## F-terminated α-Al2O3(0001) (15.3 F/nm²), ligand transfer F* + TaCl5 → Cl* + TaFCl4, which hands Cl to a top Al atom (originally bonded to 3 O and 3 F), surface unit cell of 1.37 nm²
ωB97M-V//r2SCAN+rVV10 results
remark: not checked against measurements
reactant adsorption energy before reaction (negative means binding): -0.41 eV
overall reaction energy for the lowest-energy surface structure found, separated reactants to separated products: 0.75 eV

## a-GaZnO (Ga:Zn = 1:2), Zn atom (neighbours O at 1.92, 2.01 and 2.02 Å; H at 1.74 Å; nearest metal Zn at 2.60 Å; 1.74 Å from the defect) at an O vacancy holding one H (charge -1; as H on metal; the missing O was bonded to 1 Ga and 3 Zn; nearest metals Zn at 1.3 Å, Ga at 1.7 Å, Zn at 2.0 Å, Zn at 2.1 Å and Zn at 3.2 Å)
HSE06 on r2SCAN geometries results
remark: such values missed their lab check; a learned potential made the glass; it may ionize in a larger cell; metals trap two of the electrons, and in HSE06 such forms are almost never as stable as charge +1
QCC C_Q for Zn-67: -18.3 MHz
quadrupole asymmetry parameter η: 0.85

## O-modified Ru(0001) (1.3 O nm⁻² added to the bare surface), recoil ejection of Ru from the surface, θ = 0° kick along the outward normal to Ru, 9.393 eV, anchored by 9 Ru-Ru and 1 Ru-O bonds, 1.09 Å below the highest atom, 0.76 nm² cell, 0 K, single trajectory
r2SCAN molecular dynamics results
local magnetic moment in the atomic spheres of the Ru at 131.2 fs: 3.15 Bohr magnetons
local magnetic moment in the atomic spheres of the Ru at 167.2 fs: 3.25 Bohr magnetons
local magnetic moment in the atomic spheres of the Ru at 209.2 fs: 3.30 Bohr magnetons

## H-Si(110) surface with each top Si atom singly terminated, etch step (*Si)(*SiH)2Si• + CH3Cl(g) → (*Si)(*SiH)2SiCl + CH3(g) (the dangling bond taking Cl from CH3Cl), 1.25 nm² supercell
transition-state theory on RPBE//r2SCAN+rVV10 results
remark: r2SCAN+rVV10 missed its lab check on barriers; semilocal DFT tends to lower or remove radicals' barriers
log10 of the reaction rate per free site in s⁻¹ from the gas phase at 1 Torr and 25 °C: -5.7
log10 of the reaction rate per free site in s⁻¹ from the gas phase at 1 Torr and 250 °C: -1.9
log10 of the reaction rate per free site in s⁻¹ from the gas phase at 1 Torr and 600 °C: 0.4

## hydroxylated m-HfO2(-111), OH_t = 2.3 nm⁻² and OH_br = 2.3 nm⁻² (t = terminal, br = bridging), reaction O-H* + O-Ga(OH)2* → (O)2Ga(OH)* + H2O (condensation; following O-H* + GaMe3 → O-GaMe2* + CH4 and then O-GaMe2* + H2O → O-GaMe(OH)* + CH4 and then O-GaMe(OH)* + H2O → O-Ga(OH)2* + CH4; the grafted Ga is bonded to one O and one OH of the surface), surface cell area 1.31 nm²
r2SCAN+rVV10 results
ZPE correction to the barrier: -0.08 eV
ΔE_ZPE of the reaction, with the products at infinite separation: -0.08 eV

## sinoite (Si2N2O), Al_Si-P_Si pair, charge -1, spin 1/2, about C1 symmetry, nucleus: O with 1 P at 1.61 Å and 1 Al at 1.78 Å, 1.61 Å from the atom with the most spin
HSE06 results
remark: this charge is never the stable one
atomic p spin population ρ_p (PAW sphere): 0.144 electrons

## a-InZnO (In:Zn = 2:1), O atom (of a hydroxyl; neighbours Zn at 2.02 Å (which has 4 O), Zn at 2.09 Å (4 O), In at 2.33 Å (6 O); H at 0.967 Å; 0.97 Å from the defect) at interstitial H (charge +1; as a hydroxyl; nearest metals Zn at 2.4 Å, Zn at 2.5 Å, Zn at 2.5 Å, In at 2.8 Å and Zn at 2.9 Å)
LAK with a full core hole on r2SCAN geometries results
remark: such values missed their lab check; a learned potential made the glass
change in oxygen K-edge X-ray absorption onset energy from that of the same atom without the defect: 0.86 eV
O K-edge XAS centroid shift vs. the same atom in the defect-free structure: 0.77 eV

## an O vacancy with added S near the interface of amorphous HfO2 on amorphous In2O3, 2.0 Å into the amorphous HfO2 from interface 1
TASK results
remark: one site in one model; a metastable level in HSE06; includes a wider rearrangement of the stack; the same calculation in HSE06 missed its lab check
E_t − E_v (+6/+4), a-In2O3: 1.26 eV

## beta-Si3N4, Rh_Si defect, charge -1, spin 1, about C1 symmetry, nucleus: Si with 4 N at 1.66 to 1.75 Å, 3.07 Å from the atom with the most spin
PBEsol on HSE06 geometries results
remark: the isotropic part lacks core polarization
Si-29 contact hyperfine constant: -10.5 MHz
anisotropic part b of the silicon-29 hyperfine interaction (where A∥ = a + 2b): -0.74 MHz

## amorphous InGaZnO4 with 6.9 OH per nm², band of the Si-H stretch of SiH3 bonded to O (the 2nd highest in wavenumber of 3 such; one mode per cell) at the reacting site after the step O-H* + SiH3(NiPr2) → O-SiH3* + HNiPr2, 1.2 nm² cell
r2SCAN+rVV10 results
remark: one small patch, and a learned potential made the glass; the product may have lower forms
d_avg of the bonds involved in the stretching mode: 1.493 Å
k_∥ (Cartesian, interatomic, along the bond): 15.6 eV/Å²

## Al(C2H5)2(Cp)* ⟶ Al(C2H5)(Cp)* + C2H5* on Al/Ru-terminated RuAl (110)
harmonic transition-state theory on r2SCAN+rVV10//rev-vdW-DF2 results
remark: the same calculation in rev-vdW-DF2 missed its lab check on barriers; an adsorbate's ring lies on the surface, and has nearly left its metal; the slab's lower magnetic state isn't used
log10 of the forward rate constant in s⁻¹ at 200 °C: 11.0
log10 of the forward rate constant in s⁻¹ at 300 °C: 11.4
log10 of the forward rate constant in s⁻¹ at 400 °C: 11.7
log10 of the reverse rate constant in s⁻¹ at 300 °C, per site at unit coverages: 8.0

## reaction Rh(EtCp)(chd)* → Rh(chd)* + (EtCp)* on Rh(211) precovered with 7.9 O per nm², 1.78 nm² cell, chd: 1,3-cyclohexadiene
RPBE//rev-vdW-DF2 results
remark: a lower path may have been missed
transition-state level on the energy profile, with the gas-phase reactant as zero: 2.15 eV

## B-O bond breaking by aqueous H3PO4 etchant in a B(OH)2-OSi(OH)3 cluster model of BSG (borosilicate glass), +1 explicit H2O, [etchant] = 1 M, associative route
LC-ωPBE-D3(BJ)/SMD//B3LYP-D4 results
remark: this method missed its lab check; the change with temperature is unreliable
log10 of the per-bond transition state theory rate in s⁻¹ at 80 °C in 1 M etchant: 4.4
log10 of the per-bond transition state theory rate in s⁻¹ at 160 °C in 1 M etchant: 4.0

## isolated Mn(ads) at step B (triangular microfacet) of Au(111)
RPBE results
remark: the same calculation in r2SCAN+rVV10 missed its lab check on metal adatoms; the adatom is metastable, as it's lower once it enters or rearranges the surface
E_ads at the step foot (vs. free atom, negative = bound): -2.872 eV

## oxygen-transfer redox reaction Ir(CH2CHCH2)(CO)2(g) + N2O(g) → IrO(CH2CHCH2)(CO)2(g) + N2(g)
ωB97X-D3(BJ) results
molar entropy of the transition structure for elementary step 2 of 2 on the singlet PES relative to the separated reactants (298 K, 1 bar): -123.1 J/(mol K)
ZPE correction to the TS enthalpy relative to the isolated reactants (singlet surface, step 2 of 2): -8.1 kJ/mol

## amorphous In-Ga-Zn-O (In:Ga:Zn = 5:1:3), Zn atom (neighbours O at 1.90, 2.03, 2.06 and 2.20 Å; H at 1.73 Å; nearest metal Zn at 2.93 Å; 1.73 Å from the defect) at interstitial H (charge -1; as H on metal; nearest metals Zn at 1.7 Å, Zn at 1.9 Å, In at 2.3 Å, Ga at 2.4 Å and Zn at 3.1 Å)
LAK on r2SCAN geometries results
remark: such values missed their lab check; a learned potential made the glass; usually not the lowest form at this charge
QCC C_Q for Zn-67: 14.5 MHz
quadrupole asymmetry parameter η: 0.63